Computed values

| crystal | space group | system | theory | ⟨m<sub>h</sub>*⟩ (G₀W₀) [m_e] |
|---|---|---|---|---|
| lithium tantalum oxide LiTaO<sub>2</sub> | R3m | start: r²SCAN, carriers: holes | G0W0 from r²SCAN, with spin-orbit coupling where it matters, averaged at 300 K, over all directions | 0.63 |
| cubic antiperovskite Na<sub>3</sub>HTe | - | start: r²SCAN, carriers: holes | G0W0 from r²SCAN, with spin-orbit coupling where it matters, averaged at 300 K | 0.93 |